Simulation summary

At the DFT (PBEsol) level, B1 hafnium(IV) carbide (-1% (001) biaxial strain) shows a density of 13.15 g/cm³, a mean distance to the nearest neighbour of 2.280 Å, a shortest distance from C to its first shell of neighbours of 2.280 Å, a longest distance from C to its first shell of neighbours of 2.313 Å and a strain normal to the (001) plane of 0.402 %. Experiment gives unstrained HfC (rock salt, Fm-3m) a density of 12.67 g/cm³ (theoretical density). According to DFT (PBEsol), trigonal Ti₂HfCN₂ (space group P3m1) (remark: without LO-TO splitting) has a highest zone-center phonon of 647 cm⁻¹. At the DFT (PBEsol) level, B2 RuTi shows a bulk modulus of 235 GPa. At the r2SCAN meta-GGA level, tetragonal TaSiC₂ (space group P4̄m2) shows a volume of 12.3 Å³ per atom. According to DFT (PBEsol), rhombohedral GaInN₂ (space group R3̄m) (in the unit cell of ScGaN₂) (remark: doubtful) has a hole mass (harmonic mean over directions) of 0.597 m_e. According to optB88-vdW, tetragonal GaBP₂ (space group P4̄m2) has an elastic constant C13 of 64.45 GPa, an elastic constant C33 of 216.5 GPa, an elastic constant C44 of 96.74 GPa, a Poisson's ratio (Hill average) of 0.199, a Vickers hardness (empirical estimate) of 12.36 GPa and a longitudinal speed of sound in a polycrystal of 7.657 km/s. According to DFT (PBEsol), cubic In₂Au (space group Fm3̄m) (under 3 GPa) has a bulk modulus of 88 GPa. According to PET-OMAD-S (machine-learned potential), In2GaPSb2 (space group I-4m2) has a formation energy of -0.11 eV per atom.